Computed values

formula	system	functional	remark	activation barrier from the adsorbed state [eV]
amorphous SiO2 with 4.1 OH per nm²	reaction O-H* + Hf(OtBu)4 → O-Hf(OtBu)3* + tBuOH (Hf(OtBu)4 = tetrakis(tert-butoxo)hafnium) at a full inhibitor layer of bis(dimethylamino)dimethylsilane (bound by SiMe2(NMe2)2 + H* → SiC4H12N* + C2H7N; 2.1 per nm²), less one molecule per cell,, 1.45 nm² cell	r2SCAN+rVV10	not checked against measurements; crowded by its periodic images; one patch of a glass that a learned potential made; the reference layer relaxed to a lower form; the slab has a lower form	0.58